Computed values

crystal; space group; system; theory; electron work function [eV]
GaAlSb2; Cm; (010) surface, 11.0 Å film; DFT (PBE); 4.33
NiTaSi(110) surface; F4̄3m, no. 216; 9.9 Å thick layer; WC; 4.53